At the r2SCAN level, orthorhombic LuCoP in Pnma shows a shear modulus of 91 GPa and a Young's modulus of 226 GPa. According to r2SCAN, tetragonal ZnAlCrS4 in P4122 has a density of 3.62 g/cm³, an energy above competing phases of -4 meV/atom and a cohesive energy of 4.05 eV/atom. At the r2SCAN+rVV10 level, orthorhombic Cs2Rb2PdTe2Cl2(201) in Cmmm shows a surface energy of 0.37 J/m2. At the r2SCAN level, hexagonal Zr3SnN2 in P63/mmc shows a volume of 15.4 Å³/atom. At the r2SCAN level, tetragonal CsPt4Si4 in I4/m shows an energy of formation of -0.67 eV/atom. According to HSE06 with spin-orbit coupling where it matters, at 300 K, orthorhombic Ga2TaSbO8 in Imm2 has a density-of-states mass of the electrons in HSE06 of 0.43 mₑ. According to r2SCAN, orthorhombic Ta2FeGe6 in Immm has a volume of 15.5 Å³/atom. According to r2SCAN, chalcopyrite InAlAs2(110) has an ionization energy of 5.40 eV. According to r2SCAN, Sb3AsS4Br3Cl in P1 has a volume of 28.6 Å³/atom. According to HSE06, rhombohedral In2Ge2TeSe in R3m has a computed least direct gap of 0.41 eV and a computed band gap with spin-orbit coupling of 0.33 eV. At the the study of doping limits (r2SCAN, against HSE06's band edges) level, orthorhombic MgZn2O3 in Immm shows a n-type doping limit below the conduction-band bottom of 0.19 eV and a p-type doping limit above the valence-band top of 0.50 eV. At the r2SCAN level, orthorhombic Ca2NiPd2 in Immm shows a bulk modulus of 78 GPa.